First-principles data

[GGA-PBEsol] Fe5 Si4 W1 [P4/mmm]: density of states within about 0.2 eV of the Fermi level = 0.320 states/eV per atom, shear modulus (Hill average) = 148.2 GPa, Young's modulus (Hill average) = 376.9 GPa, elastic constant C11 = 518.4 GPa, elastic constant C12 = 137.3 GPa, elastic constant C13 = 172.9 GPa
[r2SCAN meta-GGA] pseudobrookite MgTi2O5, O-site Se (next to 1 Mg and 3 Ti), substitution level 1/30: calculated widest gap near the Fermi level = 2.092 eV, calculated gap between filled and empty levels = 2.092 eV; vs experimental value: undoped MgTi2O5 (Cmcm): band gap = 3.6 eV (298 K)
[r2SCAN meta-GGA] C1 Hf3 N2 [P4/mmm]: density of states within about 0.4 eV of the Fermi level = 0.238 states/eV per atom
[BEEF-vdW] ordered Cd0.8Zn0.2S [Imm2], (010) surface, 10.2 Å thick layer: ionization energy = 6.22 eV
[PET-OMat-S (machine-learned potential)] Mn1 Pt2 Ta1 [P4/mmm], neutral Ta vacancy, 32-atom simulation cell, with respect to the elemental phases: formation energy = 1.75 eV
[HSE06 hybrid DFT] Ag1 Sc1 Se1 Sr1 Te2 [Cmcm], (110) surface, 8.1 Å thick layer: calculated band gap = 2.05 eV
[HISS] Al1 As2 B1 [R3m]: calculated smallest direct gap = 1.743 eV
[PBEsol+DMFT] Co2 Sc2 Si1 [Immm]: largest lasting moment of a d shell in the paramagnet = 0.142 μB, largest instantaneous moment of a d shell = 1.391 μB, mass enhancement of the quasiparticles = 1.207
[optB86b-vdW] CuAu-type LiBi, (110) surface, 21.3 Å thick layer: density of states within about 0.2 eV of the Fermi level = 0.286 states/eV per atom
[r2SCAN meta-GGA] Ge1 La1 N1 Ni1 [P4/nmm], neutral Ni antisite on the Ge site, 32 atoms/cell: density of states within about 0.4 eV of the Fermi level = 0.467 states/eV per atom
[r2SCAN meta-GGA] Li1 N2 V1 [I-42d], neutral vanadium antisite on the Li site, 40 atoms/cell (remark: doubtful): largest spin moment on one atom = 1.504 μB
[HSE06 hybrid DFT] Mo1 Rh2 [Pnma], (100) surface, 7.1 Å thick layer (remark: doubtful: it includes the strain energy of another functional's geometry): surface energy = 2.87 J/m²
[GGA-PBEsol] Sc6MgZnO2 [Fm-3m]: formation energy = -1.38 eV per atom
[r2SCAN+rVV10] 6R-TaS2, Ta-site Pb (site 2 of 2), substitution level 1/8: substitution energy = 4.99 eV
[r2SCAN meta-GGA] Se3 Ti2 [R-3]: lattice constant a = 6.261 Å, lattice constant c = 17.98 Å
[HSE06+D3] ordered Al0.625In0.375Se [Cm]: volume = 27.0 Å³ per atom